Within DFT (PBEsol), GaAl5P6 [P31m] (remark: without LO-TO splitting) is found to have a highest-frequency Γ mode without LO–TO splitting of 435 cm^-1. TiMoNiCo5 [Pmm2] was studied in PET-OMat-S (machine-learned potential) (remark: without LO-TO splitting), where its highest-frequency Γ mode without LO–TO splitting equals 260 cm^-1. C$_4$F$_4$S$_3$ [P$\bar{1}$] was studied in rVV10 (remark: without LO-TO splitting), where its highest-frequency Γ mode without LO–TO splitting equals 1466 cm^-1. Within DFT (PBEsol), the lutetium copper aluminum germanide LuCuAl$_4$Ge$_2$ [R$\bar{3}$m] (remark: without LO-TO splitting) is found to have a highest-frequency Γ mode without LO–TO splitting of 314 cm^-1. the vanadium molybdenum selenide V$_2$MoSe$_8$ [Cmm2] was studied in PET-OMAD-S (machine-learned potential) (remark: without LO-TO splitting), where its highest-frequency Γ mode without LO–TO splitting equals 455 cm^-1. SrGa2As2 [P63/mmc] was studied in DFT (PBEsol) (remark: without LO-TO splitting), where its highest-frequency Γ mode without LO–TO splitting equals 268 cm^-1. Within CHGNet 0.3.0 (machine-learned potential), an ultrathin sheet of tin sulfide SnS$_2$ (remark: without LO-TO splitting) is found to have a highest-frequency Γ mode without LO–TO splitting of 256 cm^-1. the lutetium hafnium zirconium nitride LuHfZr$_2$N$_4$ [P2/m] was studied in SevenNet-l3i5 (machine-learned potential) (remark: without LO-TO splitting), where its highest-frequency Γ mode without LO–TO splitting equals 498 cm^-1. the strontium lead sulfide Sr$_3$PbS$_4$ [P4/mmm] was studied in DFT (PBEsol) (remark: without LO-TO splitting), where its highest-frequency Γ mode without LO–TO splitting equals 240 cm^-1. the rubidium cadmium lead telluride Rb$_2$CdPbTe$_4$ [I$\bar{4}$2m] was studied in DFT (PBEsol) (remark: without LO-TO splitting), where its highest-frequency Γ mode without LO–TO splitting equals 157 cm^-1. BePb3S4 [P-43m] was studied in DFT (PBEsol) (remark: without LO-TO splitting), where its highest-frequency Γ mode without LO–TO splitting equals 377 cm^-1. Within r²SCAN+D3(BJ), C$_8$H$_7$Cl$_4$N$_2$O$_2$ [P2$_1$/m] (pressurized to 3 GPa) (remark: without LO-TO splitting) is found to have a highest-frequency Γ mode without LO–TO splitting of 3553 cm^-1. Within PET-OMAD-S (machine-learned potential), the tantalum niobium carbide Ta$_5$NbC$_3$ [P31m] (remark: without LO-TO splitting) is found to have a highest-frequency Γ mode without LO–TO splitting of 689 cm^-1. Hg$_3$Zn$_3$Se$_4$Te$_2$ [Cm] was studied in Stillinger-Weber (force field) (remark: without LO-TO splitting), where its highest-frequency Γ mode without LO–TO splitting equals 301 cm^-1. CaFePdGe2 [I-4m2] was studied in DFT (PBEsol) (remark: not the ground state; without LO-TO splitting), where its highest-frequency Γ mode without LO–TO splitting equals 259 cm^-1. Within PET-OMat-S (machine-learned potential), the Nb-W-Mo compound NbWMo$_6$ [P4/mmm] (remark: without LO-TO splitting) is found to have a highest-frequency Γ mode without LO–TO splitting of 258 cm^-1. CaBiSe2F [P4/nmm] was studied in DFT (PBEsol) (remark: without LO-TO splitting), where its highest-frequency Γ mode without LO–TO splitting equals 321 cm^-1. Within MACE-MPA-0 (machine-learned potential), the Mn-Cu-Ga compound MnCuGa$_2$ [P4/mmm] (remark: without LO-TO splitting) is found to have a highest-frequency Γ mode without LO–TO splitting of 204 cm^-1. NiAg2CuSn4 [C2/m] was studied in SevenNet-l3i5 (machine-learned potential) (remark: without LO-TO splitting), where its highest-frequency Γ mode without LO–TO splitting equals 184 cm^-1. Cu$_2$CdSiSeS$_3$ [P1] was studied in SevenNet-l3i5 (machine-learned potential) (remark: without LO-TO splitting), where its highest-frequency Γ mode without LO–TO splitting equals 452 cm^-1. Within DFT (PBEsol), the Nb-Cu-Al compound NbCu$_2$Al [P4/mmm] (remark: without LO-TO splitting) is found to have a highest-frequency Γ mode without LO–TO splitting of 296 cm^-1. the potassium lead cadmium telluride K$_2$PbCd$_2$Te$_4$ [C2/m] was studied in MACE-MPA-0+D3(BJ) (machine-learned potential) (remark: without LO-TO splitting), where its highest-frequency Γ mode without LO–TO splitting equals 149 cm^-1. Within PET-OMAD-S (machine-learned potential), LaYSbBi [R3m] (remark: without LO-TO splitting) is found to have a highest-frequency Γ mode without LO–TO splitting of 146 cm^-1. HfTiN$_2$H$_2$ [P4mm] was studied in DFT (PBEsol) (remark: without LO-TO splitting), where its highest-frequency Γ mode without LO–TO splitting equals 1065 cm^-1.